Computed values

unsupported (110) thin film of I41/amd anatase TiO2 with a thickness of 10 metal-atom layers, clean slab by one-shot HSE06 on r²SCAN+rVV10 orbitals and geometries (remark: not checked against measurements; these methods wrongly put other TiO2 phases below rutile) -> energy above the bulk P42/mnm rutile phase 293.7 meV per cation, E_bulk(parent crystal) − E_bulk(rutile, P42/mnm) -90.5 meV per cation